Computed values

At the r²SCAN+U level, Mg5NiMnO8 (space group Immm) shows a site magnetic moment (max.) of 2.85 μ_B, a saturation magnetization of 0.41 T, an abs(P(E_F)) of 94 % and an energy of the lowest non-ferromagnetic order relative to the ferromagnetic state of 35.1 meV per magnetic atom.
At the HSE06+D3 level, CsAuO (space group I4/mmm) shows a calculated VBM–CBM gap of 2.42 eV.
According to DFT-PBE, tetragonal barium ruthenium boride (BaRu4B4) (space group P42/n) has a rigidity modulus of 85 GPa and a Young modulus of 223 GPa.
According to DFT-r2SCAN, Fe2SeS (space group P-6m2) has a mean atomic volume of 16.6 Å³ per atom.